Calculated properties

r2SCAN predicts that Mo5Mn (Cmmm) has a mean Bader charge on molybdenum atoms of -0.03 e and a mean Bader charge on manganese atoms of 0.17 e.
r2SCAN+U gives Ni3Sn(PO4)4 (Pm) a mean Bader charge on nickel atoms of 1.51 e, a mean Bader charge on tin atoms of 2.69 e, a mean Bader charge on phosphorus atoms of 3.87 e and a mean Bader charge on oxygen atoms of -1.42 e.
r2SCAN predicts that HfCu2Ag (Fm-3m, cubic) has a mean Bader charge on hafnium atoms of 1.63 e, a mean Bader charge on copper atoms of -0.53 e and a mean Bader charge on silver atoms of -0.56 e.
r2SCAN+rVV10 predicts that Ag2BiAsTe4 (P2/m, monoclinic) has a mean Bader charge on silver atoms of 0.20 e, a mean Bader charge on bismuth atoms of 0.75 e, a mean Bader charge on arsenic atoms of 0.20 e and a mean Bader charge on tellurium atoms of -0.34 e.
r2SCAN gives Mg2Zr3Ag2 (Cmmm, orthorhombic) a mean Bader charge on magnesium atoms of 1.04 e, a mean Bader charge on zirconium atoms of 0.41 e and a mean Bader charge on silver atoms of -1.65 e.
r2SCAN+rVV10 predicts that Pr5CuBi3 (P6_3/mcm, hexagonal) has a mean Bader charge on praseodymium atoms of 1.18 e, a mean Bader charge on copper atoms of -1.08 e and a mean Bader charge on bismuth atoms of -1.60 e.
r2SCAN predicts that Sc3ZrB8 (P6/mmm, hexagonal) has a mean Bader charge on scandium atoms of 1.60 e, a mean Bader charge on zirconium atoms of 1.66 e and a mean Bader charge on boron atoms of -0.81 e.
r2SCAN predicts that chromium diantimonide (C2/c, monoclinic) has a mean Bader charge on chromium atoms of 0.74 e and a mean Bader charge on antimony atoms of -0.37 e.
r2SCAN predicts that TiMoGa6 (P4/mmm, tetragonal) has a mean Bader charge on titanium atoms of 1.16 e, a mean Bader charge on molybdenum atoms of 0.11 e and a mean Bader charge on gallium atoms of -0.21 e.
r2SCAN predicts that CaCd5O6 (C2/m, monoclinic) has a mean Bader charge on calcium atoms of 1.56 e, a mean Bader charge on cadmium atoms of 1.23 e and a mean Bader charge on oxygen atoms of -1.29 e.
r2SCAN gives SrTcH9 (P6_3/mmc, hexagonal) a mean Bader charge on strontium atoms of 1.63 e, a mean Bader charge on technetium atoms of 1.01 e and a mean Bader charge on hydrogen atoms of -0.29 e.
r2SCAN+U gives VSb(PO4)2 (P2_1/m, monoclinic) a mean Bader charge on vanadium atoms of 2.04 e, a mean Bader charge on antimony atoms of 2.14 e, a mean Bader charge on phosphorus atoms of 3.87 e and a mean Bader charge on oxygen atoms of -1.49 e.